[PET-OMat-S (machine-learned potential)] Ti-Rh compound Ti₂Rh [I4/mmm], (110) facet, 4.3-Å-thick slab: surface formation energy = 1.79 J/m^2
[rVV10] ordered Al₀.₅Ga₀.₅SI [Pc]: direction-averaged hole mass mh (harmonic mean) = 0.782 m_e, VRH shear modulus G = 12.66 GPa, polycrystalline Young's modulus (Hill) = 31.68 GPa, maximum phonon frequency at Γ (simulation cell) = 406.0 cm-1, ΔH_mix relative to GaSI (Pmn21) and AlSI (Pmn21) = 1.000 meV/atom, Poisson's ratio (Voigt–Reuss–Hill average) = 0.251
[r2SCAN] Ru5Ni3 [P3m1]: cell volume per atom = 12.6 Å³/atom
[PBEsol] Ba4ZnCdAs2Sb2 [Cm]: strong-absorption onset (α = 10 μm⁻¹) = 1.329 eV, spectral reflectance at 589 nm = 41.90 %, 589 nm refractive index = 4.014, optical extinction coefficient at a wavelength of 589 nm = 1.579, 193 nm refractive index = 1.051, optical extinction coefficient at a wavelength of 193 nm = 1.809
[PBEsol] ordered GaP₀.₂As₀.₆Sb₀.₂ [Cm], (010) facet, 8.1-Å-thick slab: surface formation energy = 0.65 J/m^2
[HSE06] Sc2Ni6B [Fm-3m]: calculated bandgap = 0.00 eV
[r2SCAN] Ca₃Pd₉B₂Ge [P3̄], La-for-Ca substitution (LaCa) (12-fold site), 1-in-9 replacement: density of electronic states g(E) within roughly 0.4 eV on either side of the Fermi level = 0.321 states/eV per atom
[PET-MAD-S 1.6 (machine-learned potential)] HfTaS₂Se₂ [Cm], 2D sheet, thickness 1 layer (remark: doubtful: it includes the strain energy of another functional's geometry): formation energy from the elements = -1.34 eV per atom
[PBEsol] Sc-Pt-Cu-Zn compound Sc₄Pt₂CuZn, film, in (112̄0) orientation,, parent-cubic {110} orientation, with a thickness of about 9 Å: unit-cell parameter a = 7.969 Å, length of lattice vector b = 7.970 Å, ⟨dNN⟩ = 2.682 Å, distance between the outermost atomic planes = 7.134 Å
[HSE06] Pd-Au-In compound Pd₆AuIn₈ [R3̄], neutral antisite Au on the Pd sublattice (AuPd), 30-atom supercell, referenced to the pure elements (remark: doubtful: it includes the strain energy of another functional's geometry): formation energy E_f = 0.81 eV
[PBEsol] tantalum tungsten carbide Ta₅WC₆ [C2/m], N-for-C substitution (NC) (next to 4 Ta and 2 W), 1-in-18 replacement: density of electronic states g(E) within roughly 0.4 eV on either side of the Fermi level = 0.349 states/eV per atom
[LDA] Ti2Mo3 [R-3m], (11-20) surface, 11.0 Å film: density of electronic states g(E) within roughly 0.2 eV on either side of the Fermi level = 1.070 states/eV per atom
[SevenNet-l3i5 (machine-learned potential)] Al2InGa3As2Sb4 [C2] (remark: doubtful: the cell and its end members may not have kept one structure): ΔH_mix relative to In₃Ga₃As₂Sb₄ (C222) and Al₃Ga₃As₂Sb₄ (C222) = 4.074 meV/atom
[PBE0] BeZnCuGaSe₄ [I4̄]: calculated bandgap = 3.03 eV
[HSE06] zirconium aluminum phosphide Zr₆Al₂P [P6̄2m], (101̄0) facet, 19.5-Å-thick slab: calculated bandgap = 0.00 eV
[PBEsol] Sc-Hf-Co compound ScHfCo₂ [P4/mmm], (110) facet, 4.4-Å-thick slab: net spin moment = 0.00 μB per atom
[r2SCAN] Sc8SnSb5 [I-4], neutral Sn-on-Sb antisite (site 2 of 2), 28-atom cell: mean radial shift ⟨Δr⟩ of the defect's first neighbours (negative if inward) = 0.001 Å, greatest distance moved by any host atom = 0.011 Å
[PBEsol] Sc₃SiC [Pm3̄m], neutral O at an interstitial site (Oᵢ), 40-atom supercell, referenced to the pure elements: formation energy E_f = -4.16 eV
[LDA] Nb-Rh-Ni compound NbRhNi₄ [F4̄3m], Co-for-Rh substitution (CoRh), 1-in-4 replacement: density of electronic states g(E) within roughly 0.4 eV on either side of the Fermi level = 1.242 states/eV per atom, spin polarization near the Fermi level = -14.23 %, total magnetic moment per cell = 2.502 μB, largest atomic spin magnetic moment = 1.345 μB
[r2SCAN] Pt2Te [P63/mmc], (0001) surface, 13.0 Å film: electron work function = 4.94 eV
[LDA] ordered ZnS₀.₂₅Se₀.₂₅Te₀.₅ [Pmm2], neutral missing S atom (VS), 32-atom supercell, referenced to the pure elements (remark: doubtful: it includes the strain energy of another functional's geometry): formation energy E_f = 4.23 eV
[OFR2] YCuBC [P4/nmm], (100) facet, 7.1-Å-thick slab: electron work function = 3.42 eV
[r2SCAN] Co-Ni-Ag compound Co₂NiAg [I4/mmm], Au-for-Co substitution (AuCo), 1-in-18 replacement: density of electronic states g(E) within roughly 0.4 eV on either side of the Fermi level = 0.883 states/eV per atom, spin polarization near the Fermi level = -69.93 %, total magnetic moment per cell = 38.1 μB, largest atomic spin magnetic moment = 2.045 μB
[HSE12s] CaYPt2 [Amm2]: density of electronic states g(E) within roughly 0.2 eV on either side of the Fermi level = 0.350 states/eV per atom, Fermi velocity averaged over the Fermi surface = 6.383 10⁵ m/s